First-principles data

PBEsol+SOC run on SnSiGe2 [Pm] finished: electronic density of states near the Fermi level (within about 0.2 eV) = 0.042 states/eV per atom
rSCAN run on Mn2B [I4/mcm, #140] finished: electronic density of states near the Fermi level (within about 0.2 eV) = 0.787 states/eV per atom